Simulation summary

Calculations on a H–F defect pair (H_i–F_O) in α-tin monoxide (P4/nmm, tetragonal) (q = 0) with DFT (r2SCAN) yield an average Bader charge of 2 Sn atoms 4.3 Å from the defect center of 1.33 e, an average Bader charge of 2 Sn atoms 4.4 Å from the defect center of 1.31 e and an atoms-in-molecules (AIM) charge of one oxygen atom 4.9 Å from the defect's center of -1.32 e.